r2SCAN + SOC run on Ag2S3Si (Cc) finished: VB spin splitting = 28 meV, magnitude of the conduction-band spin splitting = 0.00 meV
r2SCAN run on CdNa2O4Zn2 (C2/m) finished: effective mass of electrons = 0.34 mₑ
r2SCAN+rVV10 run on CuPtS4 (C2/c) finished: magnetization M = 0.00 μ_B/atom
r2SCAN+rVV10 run on CrNbSe5 (P21/m) finished: elastic modulus c44 = 23.0 GPa, elastic modulus c55 = 16.9 GPa, elastic modulus c66 = 26.8 GPa, elastic modulus c15 = -9.9 GPa, elastic modulus c25 = -0.5 GPa, elastic modulus c35 = -6.8 GPa
r2SCAN run on BiO3Rh (C2/m) finished: splitting of the top two valence bands = 0.41 eV
r2SCAN run on IrMoNbRh (Pmmm) finished: reflectivity (450 nm) = 62 %, reflectivity (550 nm) = 61 %, reflectivity (633 nm) = 59 %, reflectivity (650 nm) = 59 %
r2SCAN run on BiTi5 (P-62m) finished: real part of the dielectric constant at a wavelength of 633 nm = 0.02, imaginary dielectric function ε2(633 nm) = 25
r2SCAN run on In3Rh2Y3 (P-62m) finished: avg. Bader vol. (Y) = 15.7 Å³, avg. Bader vol. (Rh) = 25.7 Å³, avg. Bader vol. (In) = 27.9 Å³
r2SCAN+rVV10 run on AgBi2Cs5 (R-3m) finished: 5p-projected electron count per Cs site in the occupied bands = 6.0, VBM-referenced center of mass of the occupied Cs 5p partial DOS = -10.07 eV, 4d-projected electron count per Ag site in the occupied bands = 9.9, VBM-referenced center of mass of the occupied Ag 4d partial DOS = -4.10 eV, 6s-projected electron count per Bi site in the occupied bands = 1.8, VBM-referenced center of mass of the occupied Bi 6s partial DOS = -9.46 eV
r2SCAN+rVV10 run on Nb2SnTe4 (P21/c) finished: elastic modulus c11 = 132 GPa, elastic modulus c12 = 35.7 GPa, elastic modulus c13 = 10.1 GPa, elastic modulus c22 = 141 GPa, elastic modulus c23 = 11.9 GPa, elastic modulus c33 = 33.0 GPa
r2SCAN run on BaVO2(PO4) (P21/c) finished: r²SCAN energy gap without spin-orbit interaction = 2.80 eV
r2SCAN run on Zr6NiRu5 (Immm) finished: zz component of the Ni electric-field-gradient tensor in its principal axis system = -1.12 ×10²¹ V/m², EFG asymmetry parameter η at the Ni site = 0.02, magnitude of CQ(Ni) = 4.40 MHz, highest ν_NQR(Ni) = 2.20 MHz
r2SCAN+rVV10 run on Br2Cs2Se2U (I4/mmm) finished: m* of holes parallel to the (001) plane = 10 mₑ, hole effective mass along [001] = 27 mₑ
r2SCAN run on AuNSc4Sn (Cmcm) finished: plasma energy ħω_p = 1.61 eV, root mean square (RMS) electron velocity on the Fermi surface = 1.85 ×10⁵ m/s, λ × ρ0 = 40.6 ×10⁻¹⁶ Ω m², minimum plasma energy ħω_p = 1.49 eV, max. plasma freq. = 1.73 eV, resistivity–mean free path product along the best axis = 38.3 ×10⁻¹⁶ Ω m²
r2SCAN run on V6GaAl (Pm-3) finished: avg. Bader vol. (V) = 13.2 Å³, avg. Bader vol. (Ga) = 18.1 Å³, avg. Bader vol. (Al) = 15.3 Å³
r2SCAN+U run on CuH4Na2O4 (Pna21) finished: zz component of the Cu electric-field-gradient tensor in its principal axis system = -10.8 ×10²¹ V/m², EFG asymmetry parameter η at the Cu site = 0.11, magnitude of CQ(Cu) = 57.3 MHz, highest ν_NQR(Cu) = 28.7 MHz
r2SCAN+U+rVV10 run on CdCl8Mn3 (R-3m) finished: effective mass of electrons = 0.66 mₑ
r2SCAN+rVV10 run on Br4CsOPa (C2/m) finished: V/N = 32.3 Å3/atom
r2SCAN run on LaAg2Sn (Fm-3m) finished: 5s-projected electron count per Sn site in the occupied bands = 1.5, Sn 5s-band center vs. EF (occupied states) = -7.67 eV, 5p-projected electron count per Sn site in the occupied bands = 3.1, Sn 5p-band center vs. EF (occupied states) = -2.65 eV
HSE06 run on Cu3FeCmTi3O12 (R-3) finished: calculated min. direct gap = 2.85 eV, calculated band gap with SOC = 2.80 eV
r2SCAN run on Ca2Cu (C2/m) finished: 3d-projected electron count per Cu site in the occupied bands = 9.9, Cu 3d-band center vs. EF (occupied states) = -3.03 eV
r2SCAN run on Ca3In2O18Se6 (R-3c) finished: 2p-projected electron count per O site in the occupied bands = 4.9, VBM-referenced center of mass of the occupied O 2p partial DOS = -2.58 eV
r2SCAN run on F6LiRb4 (Cc) finished: calculated min. direct gap = 0.84 eV
r2SCAN run on Hf3Ru4Zn (P4/mmm) finished: Im ε_inter at ħω = 0.5 eV = 33, Im ε_inter at ħω = 0.75 eV = 17, Im ε_inter at ħω = 1 eV = 10, Im ε_inter at ħω = 1.25 eV = 12, Im ε_inter at ħω = 1.5 eV = 15, Im ε_inter at ħω = 2 eV = 21